DFT-r2SCAN run on Cu3GeS4 (I-42m) finished: computed band gap = 0.00 eV